Computed values

Compound & Symmetry & Method & Result \\
\hline
Zr$_3$Mg$_2$Sc$_3$ & Immm & DFT-r2SCAN & G-modulus 35.0 GPa; modulus of elasticity 88.6 GPa; Poisson's ratio 0.27; crystallographic density D$_x$ 4.04 g cm⁻³; bulk modulus (K) 62.8 GPa; A$_U$ 1.2 \\
(H5O2)(BF4) & P21/c & r2SCAN+rVV10 & elastic constant C$_{44}$ 8.3 GPa; elastic constant C$_{55}$ 8.6 GPa; elastic constant C$_{66}$ 7.6 GPa; elastic constant C$_{15}$ -2.0 GPa; elastic constant C$_{25}$ 0.8 GPa; elastic constant C$_{35}$ 1.0 GPa \\